Compound, Case, Method, Remark, Result
gaseous MoOCl(NMe2), name: chloro(dimethylamido)oxomolybdenum, ωB97M-V without VV10//ωB97X-D3(BJ), a ground state's spin is unsure, dipole moment μ 4.38 D
gaseous TiF4(CO), name: carbonyltetrafluorotitanium, ωB97M-V without VV10//ωB97X-D3(BJ), -, dipole moment μ 1.76 D
gaseous Y(MeCp)3, -, PBE0-D3(BJ), -, "μ 0.79 D; orbital energy of the HOMO -5.45 eV; calculated HOMO/LUMO gap, ΔE_H-L 4.28 eV; zero-point vibrational correction 877.7 kJ/mol; S°_298 585 J/(mol K); strongest IR band position (harmonic) 786 cm^-1"
gaseous Nb((CH3)3CN)(N(CH3)2)3, -, PBE0-D3(BJ), -, molecular dipole moment 1.03 D; E(HOMO) -5.81 eV; calculated energy gap between the HOMO and LUMO 5.37 eV; vibrational energy at 0 K 974.4 kJ/mol; absolute entropy at 298 K and standard pressure 654 J/(mol K)